formula & space group & functional & remark & energy relative to the composition-weighted average of Pt₃O₄ and Pt₃S₄ in their Pm-3n forms [meV atom⁻¹] \\
\hline
Pt3S2O2 & P4232 & r2SCAN meta-GGA & doubtful: the cell and its end members may not have kept one structure & 237.4 \\